DFT results

H interstitial in low-density amorphous InGaZnO4 (5.53 g/cm³), averaged across sites / HISS + transition-state theory with r2SCAN prefactors (remark: a learned potential made the glass; not checked against measurements; in r2SCAN it would probably ionise first at some sites) / log10 hopping rate [s⁻¹], easiest (lowest-Ea) H hop among metals, charge -1, 100 °C: -0.4 / log10 hopping rate [s⁻¹], easiest (lowest-Ea) H hop among metals, charge -1, 250 °C: 3.5 / log10 hopping rate [s⁻¹], easiest (lowest-Ea) H hop among metals, charge -1, 400 °C: 5.6